DFT results

| formula | space group | functional | result |
|---|---|---|---|
| TcPdF$_{6}$ | R$\bar{3}$ | r2SCAN | saturation magnetisation μ_0M_s 0.11 T |
| FeRh5Al4 | P4/mmm | r2SCAN | saturation magnetisation μ_0M_s 0.38 T; spin polarization at the Fermi level -28 % |